gamma′-Fe3PtN
functional: DFT-r2SCAN
absolute Raman scattering efficiency of the strongest line: 0 ×10⁻⁹ per cm per sr
summed Raman efficiency ΣS_i (all peaks): 0 ×10⁻⁹ per cm per sr